At the r²SCAN level, CaYPd₈B₂ (#191) shows a Vzz(B) of -0.62 ×10²¹ V/m², an asymmetry parameter η of the B EFG tensor of 0.00, an absolute value of the nuclear quadrupole coupling constant of boron of 0.610 MHz and a max. NQR freq. (B) of 0.305 MHz.
According to r²SCAN, Zn2GaAl5 (Cmcm) has a Vzz(Zn) of 1.57 ×10²¹ V/m², an asymmetry parameter η of the Zn EFG tensor of 0.97, an absolute value of the nuclear quadrupole coupling constant of zinc of 4.64 MHz, a max. NQR freq. (Zn) of 1.23 MHz, a Vzz(Ga) of 2.33 ×10²¹ V/m² and an asymmetry parameter η of the Ga EFG tensor of 0.11.
According to r²SCAN, Y₂HfZrAs₄ (#10) has a Vzz(Hf) of -3.55 ×10²¹ V/m², an asymmetry parameter η of the Hf EFG tensor of 0.06, an absolute value of the nuclear quadrupole coupling constant of hafnium of 289 MHz, a max. NQR freq. (Hf) of 61.9 MHz, a Vzz(Zr) of -1.61 ×10²¹ V/m² and an asymmetry parameter η of the Zr EFG tensor of 0.01.
At the r²SCAN level, Sc₃Ir₂Ga (#123) shows a Vzz(Ga) of 1.80 ×10²¹ V/m², an asymmetry parameter η of the Ga EFG tensor of 0.00, an absolute value of the nuclear quadrupole coupling constant of gallium of 7.44 MHz and a max. NQR freq. (Ga) of 3.72 MHz.